Simulation summary

Calculations on Ta2W3S5Se5 in Cm, no. 8 with PBE+D3(BJ) yield an average volume per atom of 19 Å³/atom.